Computed values

formula  case  method  share of the mode's kinetic energy (on an O 1.44 Å from the defect's B)  share of the mode's kinetic energy (on the defect's B)  share of the mode's kinetic energy (on an O 1.43 Å from the defect's B)  share of the mode's kinetic energy (on an O 1.45 Å from the defect's B)  share of the mode's kinetic energy (on a nearby Si)  share of the mode's kinetic energy (on the defect's P)
low quartz (SiO₂)  (P_{Si}–B_{Si}) defect complex, charge +1, C1 symmetry, local vibrational mode: the highest of 2, in a phonon gap  r2SCAN meta-GGA  0.44  0.16  0.10  0.08  0.08  0.03